ZnVO2S (P4/mmm) by LDA (remark: doubtful) => spin polarisation near the Fermi level 19.77 %